Calculated properties

* the reaction CHC(O)O* → CC(O)O* + H* on Ru(10-15): harmonic transition-state theory on r2SCAN+rVV10//rev-vdW-DF2 (remark: the same calculation in rev-vdW-DF2 missed its lab check on barriers) log10 of the forward rate constant in s⁻¹ at 200 °C 11.0, log10 of the forward rate constant in s⁻¹ at 300 °C 11.4, log10 of the forward rate constant in s⁻¹ at 400 °C 11.7, base-10 logarithm of the per-site reverse rate constant in s⁻¹ at 300 °C and unit coverages 4.7